First-principles data

amorphous gallium-zinc oxide (5:1 Ga:Zn), O atom (bonded to 2 Ga and 1 Zn; 3.17 Å from the defect) at interstitial H (charge +1; as a hydroxyl; nearest metals Ga at 2.3 Å, Ga at 2.4 Å, Zn at 2.4 Å, Ga at 2.7 Å and Ga at 2.8 Å) | r2SCAN (remark: not checked against measurements; a learned potential made the glass; without the cell's charged background, about 0.2 eV higher per unit of positive charge; with the core hole its sign may differ) | initial-state O 1s core-level binding energy shift relative to the O average in the defect-free film: 0.20 eV | initial-state O 1s core-level binding energy shift relative to the same atom in the defect-free structure: 0.29 eV
a-InGaZnO (In:Ga:Zn = 1:2:1), O atom (bonded to 2 Ga and 1 Zn; 2.93 Å from the defect) at an O vacancy (charge +2; the missing O was bonded to 1 In, 2 Ga and 1 Zn; nearest metals Ga at 2.4 Å, Zn at 2.5 Å, In at 2.5 Å, Ga at 2.8 Å and Ga at 3.6 Å) | r2SCAN (remark: not checked against measurements; a learned potential made the glass; without the cell's charged background, about 0.2 eV higher per unit of positive charge; with the core hole its sign may differ) | initial-state O 1s core-level binding energy shift relative to the O average in the defect-free film: 0.31 eV | initial-state O 1s core-level binding energy shift relative to the same atom in the defect-free structure: 0.24 eV
amorphous InGaZnO<sub>4</sub> (a-InGaZnO<sub>4</sub>), O atom (bonded to 3 In and 1 Zn; 3.33 Å from the defect) at an O vacancy (charge 0; the missing O was bonded to 3 In and 1 Ga; nearest metals In at 1.8 Å, In at 2.0 Å, In at 2.2 Å, Ga at 2.4 Å and Ga at 3.3 Å) | r2SCAN (remark: not checked against measurements; a learned potential made the glass; with the core hole its sign may differ) | initial-state O 1s core-level binding energy shift relative to the O average in the defect-free film: -0.01 eV | initial-state O 1s core-level binding energy shift relative to the same atom in the defect-free structure: -0.04 eV
amorphous indium-zinc oxide (1:3 In:Zn), O atom (bonded to 1 In and 3 Zn; 3.68 Å from the defect) at interstitial H (charge -1; as H on metal; nearest metals Zn at 1.7 Å, Zn at 1.7 Å, Zn at 2.6 Å, In at 3.0 Å and Zn at 3.1 Å) | r2SCAN (remark: not checked against measurements; a learned potential made the glass; usually not the lowest form at this charge; includes a lasting rearrangement of the glass; without the cell's charged background, about 0.2 eV higher per unit of positive charge; with the core hole its sign may differ) | initial-state O 1s core-level binding energy shift relative to the O average in the defect-free film: -0.17 eV | initial-state O 1s core-level binding energy shift relative to the same atom in the defect-free structure: 0.17 eV
a-InGaZnO (In:Ga:Zn = 1:1:4), O atom (bonded to 1 In and 2 Ga; 2.98 Å from the defect) at an O vacancy (charge 0; the missing O was bonded to 1 Ga and 2 Zn; nearest metals Zn at 1.5 Å, Ga at 1.6 Å, Zn at 1.8 Å, Zn at 3.4 Å and In at 3.6 Å) | r2SCAN (remark: not checked against measurements; a learned potential made the glass; with the core hole its sign may differ) | initial-state O 1s core-level binding energy shift relative to the O average in the defect-free film: -0.21 eV | initial-state O 1s core-level binding energy shift relative to the same atom in the defect-free structure: -0.10 eV
amorphous In-Ga-Zn oxide (In:Ga:Zn = 1:4:1), O atom (bonded to 1 In and 2 Ga; 2.75 Å from the defect) at an O vacancy (charge +2; the missing O was bonded to 1 In and 2 Ga; nearest metals Ga at 2.1 Å, Ga at 2.3 Å, Ga at 2.5 Å, In at 2.9 Å and Ga at 2.9 Å) | r2SCAN (remark: not checked against measurements; a learned potential made the glass; without the cell's charged background, about 0.2 eV higher per unit of positive charge; with the core hole its sign may differ) | initial-state O 1s core-level binding energy shift relative to the O average in the defect-free film: 0.35 eV | initial-state O 1s core-level binding energy shift relative to the same atom in the defect-free structure: 0.37 eV
a-InGaZnO (In:Ga:Zn = 1:3:2), O atom (bonded to 3 Ga; 2.91 Å from the defect) at an O vacancy (charge +2; the missing O was bonded to 3 Ga; nearest metals Ga at 2.3 Å, Ga at 2.6 Å, Ga at 2.8 Å, Ga at 2.8 Å and Zn at 2.9 Å) | r2SCAN (remark: not checked against measurements; a learned potential made the glass; without the cell's charged background, about 0.2 eV higher per unit of positive charge; with the core hole its sign may differ) | initial-state O 1s core-level binding energy shift relative to the O average in the defect-free film: 0.30 eV | initial-state O 1s core-level binding energy shift relative to the same atom in the defect-free structure: -0.06 eV
amorphous In-Zn oxide (In:Zn = 5:1), O atom (bonded to 4 In; 3.44 Å from the defect) at interstitial H (charge -1; as H on metal; nearest metals In at 2.0 Å, In at 2.0 Å, In at 2.7 Å, In at 3.1 Å and In at 3.2 Å) | r2SCAN (remark: not checked against measurements; a learned potential made the glass; usually not the lowest form at this charge; includes a lasting rearrangement of the glass; without the cell's charged background, about 0.2 eV higher per unit of positive charge; with the core hole its sign may differ) | initial-state O 1s core-level binding energy shift relative to the O average in the defect-free film: -0.12 eV | initial-state O 1s core-level binding energy shift relative to the same atom in the defect-free structure: -0.07 eV
amorphous Ga-Zn oxide (Ga:Zn = 1:2), O atom (bonded to 4 Zn; 3.37 Å from the defect) at an O vacancy holding one H (charge -1; as H on metal; the missing O was bonded to 4 Zn; nearest metals Zn at 1.6 Å, Zn at 1.8 Å, Zn at 1.9 Å, Zn at 2.1 Å and Zn at 2.9 Å) | r2SCAN (remark: not checked against measurements; a learned potential made the glass; it may ionize in a larger cell; metals trap two of the electrons, and in HSE06 such forms are almost never as stable as charge +1; without the cell's charged background, about 0.2 eV higher per unit of positive charge; with the core hole its sign may differ) | initial-state O 1s core-level binding energy shift relative to the O average in the defect-free film: -0.17 eV | initial-state O 1s core-level binding energy shift relative to the same atom in the defect-free structure: 0.02 eV
a-InGaZnO (In:Ga:Zn = 10:1:1), O atom (bonded to 4 In; 3.80 Å from the defect) at interstitial H (charge -1; as H on metal; nearest metals In at 1.8 Å, In at 2.1 Å, In at 2.8 Å, In at 2.8 Å and In at 2.8 Å) | r2SCAN (remark: not checked against measurements; a learned potential made the glass; usually not the lowest form at this charge; without the cell's charged background, about 0.2 eV higher per unit of positive charge; with the core hole its sign may differ) | initial-state O 1s core-level binding energy shift relative to the O average in the defect-free film: -0.34 eV | initial-state O 1s core-level binding energy shift relative to the same atom in the defect-free structure: -0.30 eV
a-InGaZnO (In:Ga:Zn = 3:1:1), O atom (bonded to 3 In and 1 Ga; 2.84 Å from the defect) at interstitial H (charge -1; as a hydroxyl; nearest metals Zn at 2.3 Å, Zn at 2.5 Å, In at 2.5 Å, In at 2.8 Å and Ga at 3.0 Å) | r2SCAN (remark: not checked against measurements; a learned potential made the glass; metals trap two of the electrons, and in HSE06 such forms are almost never as stable as charge +1; includes a lasting rearrangement of the glass; without the cell's charged background, about 0.2 eV higher per unit of positive charge; with the core hole its sign may differ) | initial-state O 1s core-level binding energy shift relative to the O average in the defect-free film: 0.95 eV | initial-state O 1s core-level binding energy shift relative to the same atom in the defect-free structure: 0.09 eV
a-InGaZnO (In:Ga:Zn = 2:1:1), O atom (bonded to 2 In and 2 Zn; 3.72 Å from the defect) at an O vacancy holding two H (charge +2; as one H on metal and a hydroxyl; the missing O was bonded to 4 In; nearest metals In at 2.0 Å, In at 2.3 Å, In at 2.4 Å, In at 2.7 Å and In at 3.6 Å) | r2SCAN (remark: not checked against measurements; a learned potential made the glass; without the cell's charged background, about 0.2 eV higher per unit of positive charge; with the core hole its sign may differ) | initial-state O 1s core-level binding energy shift relative to the O average in the defect-free film: 0.33 eV | initial-state O 1s core-level binding energy shift relative to the same atom in the defect-free structure: 0.13 eV